Calculated properties

Calculations on oxygen replacing nitrogen (O_N) (site 2 of 2) in β-Si₃N₄ (doped with 3.12% oxygen) with DFT-LDA (remark: doubtful) yield a total spin magnetic moment of the cell of 0.000 μ_B and a maximum local spin moment of 0.000 μ_B.

Calculations on niobium replacing tungsten (Nb_W) (next to 6 S) in Mo₂W₂S₇Te (space group No. 156) (site fraction 1/6) with PBE+D3(BJ) (remark: doubtful) yield a total spin magnetic moment of the cell of 0.170 μ_B and a maximum local spin moment of 0.035 μ_B.

With GGA-PBEsol, we obtain for the neutral carbon self-interstitial (Cᵢ) in ordered Ge₀.₂Si₀.₈C (space group No. 119) (calculated in a cell of 50 atoms) (remark: doubtful: the moment doesn't fit the electron count, so bands are partly filled on this k-mesh) a total spin magnetic moment of the cell of 1.888 μ_B and a maximum local spin moment of 0.681 μ_B.

With GGA-PBEsol, we obtain for P substituting for O in ilmenite-type LiAsO3 (space group R-3) (1 in 24) a total spin magnetic moment of the cell of 1 μ_B and a maximum local spin moment of 0.374 μ_B.

Calculations on barium replacing lanthanum (Ba_La) (site 1 of 3) in La₃Cs₃Si₂I₄ (space group No. 9) (site fraction 1/6) with r²SCAN yield a total spin magnetic moment of the cell of 1 μ_B and a maximum local spin moment of 0.171 μ_B.

With DFT-LDA, we obtain for a neutral nitrogen vacancy defect (v_N) in layered hexagonal AlN (calculated in a cell of 32 atoms) (remark: doubtful) a total spin magnetic moment of the cell of 0.103 μ_B and a maximum local spin moment of 0.006 μ_B.

With r²SCAN, we obtain for a neutral vanadium vacancy defect (Va_V) in betaII-VLi₃O₄ (calculated in a cell of 32 atoms) a total spin magnetic moment of the cell of 1 μ_B and a maximum local spin moment of 0.463 μ_B.

Calculations on a neutral P vacancy (site 7 of 8) in In2GaAlP4 (space group Cm) (32-atom cell) with GGA-PBEsol (remark: doubtful) yield a total spin magnetic moment of the cell of 0.325 μ_B and a maximum local spin moment of 0.028 μ_B.

Calculations on a neutral chlorine vacancy defect (v_Cl) (12-fold site) in orthorhombic BaCl₂ (space group No. 62) (calculated in a cell of 24 atoms) with GGA-PBE yield a total spin magnetic moment of the cell of 1 μ_B and a maximum local spin moment of 0.022 μ_B.

Calculations on a neutral Co-on-Si antisite in B20 CoSi (space group P213) (32-atom cell) with WC (remark: doubtful: the moment doesn't fit the electron count, so bands are partly filled on this k-mesh) yield a total spin magnetic moment of the cell of 4.298 μ_B and a maximum local spin moment of 1.698 μ_B.

With WC, we obtain for indium replacing cadmium (In_Cd) in PtCdF₆ (space group No. 148) (site fraction 1/4) (remark: doubtful) a total spin magnetic moment of the cell of 0.413 μ_B and a maximum local spin moment of 0.080 μ_B.

Calculations on nitrogen replacing oxygen (N_O) in HfLi₈O₆ (space group No. 148) (doped with 16.7% nitrogen) with r²SCAN yield a total spin magnetic moment of the cell of 1 μ_B and a maximum local spin moment of 0.546 μ_B.